First-principles data

Compound  Space group  Theory  Remark  Formation energy from the elements [eV atom⁻¹]
TiTaCu₆  Pmm2  revTPSS  doubtful: it includes the strain energy of another functional's geometry  0.0